CeO$_{5}$W (No. 15) by hybrid DFT (HSE06) => calculated least direct gap 2.78 eV, calculated band gap with spin-orbit coupling 2.73 eV, calculated least direct gap with spin-orbit coupling 2.75 eV
O$_{6}$PbRe$_{2}$ (No. 166) by hybrid DFT (HSE06) => sizes of the largest moments within atomic spheres (Re) 0.69 μB
BaCu$_{3}$Sb$_{2}$ (No. 12) by DFT (r2SCAN) (remark: elastically unstable) => density 7.06 g/cm³
Cu$_{2}$MnS$_{8}$Ti$_{3}$ (No. 166) by DFT (r2SCAN) => magnetisation 0.23 T, spin polarisation at Fermi level 65 %
FeNi6Rh2 (C2/m) by hybrid DFT (HSE06) => calculated band gap 0.00 eV
C$_{14}$H$_{12}$N$_{4}$O$_{3}$S (No. 4) by r2SCAN+rVV10 => hole mass (at 5° from the normal to the bc plane) 3.3 m_e, hole mass (at 5° from c) 8.6 m_e, hole mass (along b) 20 m_e
AuCuGa (No. 107) by DFT (r2SCAN) => interband ε2 (0.5 eV) 26, interband ε2 (0.75 eV) 32, interband ε2 (1 eV) 58, interband ε2 (1.25 eV) 31, interband ε2 (1.5 eV) 20, interband ε2 (2 eV) 8.6
CuHfZn$_{4}$ (No. 123) by DFT (r2SCAN) => nearest neighbours (Cu–Zn) 2.54 Å, nearest neighbours (Zn–Zn) 2.62 Å, nearest neighbours (Hf–Zn) 2.88 Å
Ge$_{2}$InKO$_{6}$ (No. 15) by DFT (r2SCAN) => quadrupole coupling size (In) 62.8 MHz, highest NQR line (In) 9.71 MHz, field gradient Vzz (Ge) -8.16 ×10²¹ V/m², field gradient's asymmetry (Ge) 0.24, quadrupole coupling size (Ge) 38.7 MHz, highest NQR line (Ge) 6.42 MHz
LiScPtSi (F-43m) by hybrid DFT (HSE06) => calculated band gap 1.56 eV
Bi$_{2}$PY$_{3}$ (No. 164) by r2SCAN+rVV10 => shear modulus 42.2 GPa, Young's modulus 105 GPa, Poisson ratio 0.25, density 7.07 g/cm³, hydrostatic bulk modulus 69.6 GPa, universal anisotropy index 0.98
Sc$_{5}$SiSn$_{3}$ (No. 193) by DFT (r2SCAN) => mean Bader basin volume (Sc) 12.7 Å³, mean Bader basin volume (Sn) 36.3 Å³, mean Bader basin volume (Si) 24.8 Å³
C$_{16}$H$_{12}$FeN$_{8}$ (No. 15) by r2SCAN+rVV10 => mean Bader charge (Fe) 1.39 e, mean Bader charge (C) 0.56 e, mean Bader charge (N) -1.39 e, mean Bader charge (H) 0.07 e
BCsO$_{11}$S$_{3}$ (No. 14) by hybrid DFT (HSE06) => calculated band gap 7.94 eV
Ba3Cr2ZrO9 (C2) by r2SCAN+U => hole mass (along b) 2.4 m_e, hole mass (at 15° from [10−1]) 8.5 m_e
Zr2RuPt5 (Pbam) by DFT (r2SCAN) => resistivity times mean free path along worst axis 17.0 ×10⁻¹⁶ Ω m²